- CaZnTa2N2O4 [I-42m, no. 121]: BLYP (remark: doubtful: it includes the strain energy of another functional's geometry) E_mix (ref. CaTaNO2 and ZnTaNO2, both I4/mcm) -3.429 meV/atom